r2SCAN+rVV10 run on Al2Te2Se (C2221, orthorhombic) finished: calculated density = 4.37 g cm⁻³, E_compound − E_competing phases = 29 meV/atom, energy of cohesion = 3.69 eV/atom